{"formula": "hexagonal In₅AgTe₃", "sg": "P6̄2m", "xc": "r2SCAN", "formation energy from the elements [eV/atom]": -0.03}
{"formula": "W2SiN", "sg": "P4/mmm", "xc": "PET-OMat-S (machine-learned potential)", "formation energy from the elements [eV/atom]": 0.79}
{"formula": "hexagonal zinc telluride", "sg": "P6₃mc", "xc": "r2SCAN+rVV10", "remark": "doubtful: it includes the strain energy of another functional's geometry", "formation energy from the elements [eV/atom]": -0.53, "measured": "ZnTe (F-43m): formation enthalpy -117.57 kJ/mol, or -0.60927 eV/atom"}
{"formula": "TlAlF4", "sg": "I4/mcm", "xc": "PBEsol", "formation energy from the elements [eV/atom]": -2.99}